Simulation summary

scandium selenide ScSe2 (#12), Ni interstitial defect | the study of a defect (r2SCAN, against HSE06's band edges) | ΔH_f of the defect at E_F = E_VBM + E_g/2 in its most favorable growth limit 1.23 eV | ΔE_f of the interstitial (E_F at mid-gap, μ of the pure element) 0.25 eV